Calculated properties

formula & system & method & remark & ¹¹⁵In nuclear quadrupole coupling constant (C_Q) [MHz] \\
\hline
a-InGaZnO$_{4}$ at a low density of 4.75 g/cm³ & In atom (bonded to 5 O; 2.87 Å from the defect) at interstitial H (charge +1; as a hydroxyl; nearest metals Zn at 2.4 Å, Zn at 2.4 Å, Ga at 2.7 Å, In at 2.9 Å and Zn at 3.4 Å) & LAK on r2SCAN geometries & such values missed their lab check, which had only other elements; a learned potential made the glass; the sign means little, as η is near 1 & 167 \\